Computed values

Compound	Case	Functional	Remark	min. Cl-Al interatomic distance, d_min [Å]	min. Cl-Cu interatomic distance, d_min [Å]	Bader partial charge on the Cl solute [e]	Expansion normal to the boundary relative to the clean boundary [Å]
Cl substituting for Cu at the Σ5 (310)[001] symmetric tilt grain boundary in θ-CuAl2	2.2 at/nm² of solute	DFT-r2SCAN	may include another fault beside the boundary; the solute changed the boundary's structure	2.27	2.38	-1.02	0.35